| Formula | Space group | System | Functional | Volume [Å³ per atom] |
|---|---|---|---|---|
| In2GaNAs2 | P3m1 | - | PBE+D3(BJ) | 22 |
| TiPtSi2 | P21/m | +0.75% biaxial strain in the (001) plane | WC | 16 |
| RuCu3 | Fm-3m | - | LDA | 12 |
| cubic CuZr | #221 | -1% biaxial strain in the (111) plane | PBE | 17 |
| orthorhombic Ba2CdGeO5 | #25 | at 12 GPa | PBE | 15 |
| Li2ClI | R-3m | - | PBE | 22 |
| orthorhombic SnGe2O6 | #21 | - | PBE | 19 |
| rhombohedral ordered Sn0.2Si0.8 | #160 | +2.4% biaxial strain in the (0001) plane | PBEsol | 23 |
| kochkarite (PbBi4Te7) | - | +0.75% biaxial strain in the (0001) plane | GFN1-xTB (tight binding) | 30 |
| ScCu2InO4 | C2/m | -3% biaxial strain in the (001) plane | PET-OMAD-S (machine-learned potential) | 13 |
| WMo7 | P2/m | - | PBE | 16 |
| Ge3Si | P63mc | - | GFN1-xTB (tight binding) | 24 |